Calculated properties

Compound	Symmetry	Case	Theory	Remark	Result
fifth intermediate in the aqueous cleavage of the Si-N bond of Si(OSiH3)2(NH2)-NHSiH3 (a cluster model of silicon oxynitride) by HF with H3PO4	-	3 further explicit waters, etchant at 1 mol/L, its parts already together, associative path; at this point: adduct	B3LYP-D4/C-PCM	-	Si–N(leaving group) distance 1.940 angstrom; new-bond length d(Si–F) 1.697 angstrom; new bond–leaving group bond angle 89 degrees
hydroxylated monoclinic HfO2(-111), with 2.3 terminal OH and 2.3 bridging OH per nm²	-	one impact of a neutral 25 eV Ar atom, incident along the normal, aimed at a point 0.1 Å from the highest Hf atom, on a line that passes 1.78 Å from O 0.7 Å below the top and 0.10 Å from Hf 1.7 Å below the top, slab at 0 K, at the moment of the greatest force on the projectile	RPBE on r2SCAN geometries	not checked against measurements; one trajectory, not a mean	E_pot − E_pot(slab at rest, projectile at ∞) 21.22 eV
amorphous SiO2 with 4.1 OH per nm²	-	intact adsorbed SiMe3F, coverage 0.69 per nm²	r2SCAN on r2SCAN+rVV10 geometries	one small patch, and a learned potential made the glass; the surface is metastable, as it has a lower form	E_vac(with adsorbate) − E_vac(without adsorbate) -0.11 eV
monoclinic Ga2O3	-	Zn–Fe complex (Zn_Ga–Fe_Ga), lowest-energy configuration for each charge state	DFT-r2SCAN	the spin is unsure; not checked against measurements	(+/0) charge transition level above the VBM 0.57 eV; pressure derivative of the (+1/0) level position above the valence-band maximum 18 meV/GPa; shift per unit pressure of the (+1/0) trap depth measured from the conduction band edge, E_C − E_T 27 meV/GPa
RhSi	Pnma	free-standing 0.93 nm thick (010) film, 6 atomic layers	PBEsol on rescaled r2SCAN geometries	-	electronic density of states at the Fermi energy, N(E_F) 0.383 states/(eV atom)
γ-InSe (R3m) with 2 % of the Se atoms substituted by N, i.e. 3.4×10²⁰ N per cm³	-	layered bulk, q = 0 dopants in a periodic supercell, site adjacent to 3 In on the −z side of its layer, cell fixed at the host r2SCAN+rVV10 lattice, dopant site 3m, spin-orbit coupling not included	LAK on r2SCAN+rVV10 geometries	not checked against measurements; another form is close in energy, and other methods may prefer it; its carriers are neither clearly free nor bound; the valence band edge is ill-defined	shift due to doping of the lowest-energy minority-spin level arising from the splitting of the valence band maximum (VBM) -0.218 eV; VBM spectral weight in the lowest of its split levels (minority spin) 44 %; minority-spin VB edge shift (doped − undoped), second-lowest split level 0.244 eV; share of the valence-band-edge spectral weight in its second-lowest split component (minority spin) 53 %
Si on C's site near the interface of Al2O3 on 4H-SiC(0001)	-	5.8 Å into the 4H-SiC from interface 2, the C face, (000-1), of 4H-SiC against Al2O3, at a site bonded to 4 Si	HISS	one site in one model; one charge is only metastable; the same calculation in HSE06 missed its lab check	Fermi level above the 4H-SiC VBM at which charge states +2 and +1 have equal formation energy -0.20 eV
Rh occupying a single Si vacancy 3.1 Å below the δ-Ni2Si(100) surface with Ni termination	-	cell edges b₀ < a₀ < c₀	rev-vdW-DF2	this method missed its lab check on pure metals; the clean slab may be magnetic; a whole plane shifted sideways, so it may depend on the slab's size	reaction energy ΔE for host + Rh(s) → Rh-substituted host + Si(s) 2.49 eV
cubic rocksalt (B1) Al0.67Sc0.33N with calcium and silicon substituting 8.33% and 8.33% of the cations, respectively	-	fully relaxed Al24Sc16Si4Ca4N48 supercell, one special quasi-random structure	DFT-r2SCAN	the same calculation in r2SCAN+rVV10 missed its lab check	energy relative to the wurtzite phase 217.9 meV per formula unit
dissociative electron attachment to gas-phase LaCl3(THF) yielding LaCl3⁻ and tetrahydrofuran	-	thf: tetrahydrofuran	ωB97M-V//ωB97X-D3(BJ)	not checked against measurements	thermochemical threshold E_th(0 K) 0.02 eV
hexagonal Al1 C1 Ta2	P63/mmc	N diffusing interstitially, highest saddle on the three-dimensional diffusion path, nearest neighbours of N: 6 Ta, host C displaced from lattice positions	DFT-r2SCAN	-	Bader charge on N -1.77 e; V_Bader(N) 9.6 Å³
hydroxylated α-Al2O3(0001), with 15.3 bridging OH per nm²	-	P atom (in a molecule with no bond to the surface; bonded to 3 O and C) of intact adsorbed BuPO3H2, coverage 0.73 per nm²	r2SCAN ΔSCF on r2SCAN+rVV10 geometries	its lab check passed, but had no case like this	P 2p3/2 binding energy (referenced to the vacuum level of the adsorbate-free surface, calibrated to one measured line) 137.56 eV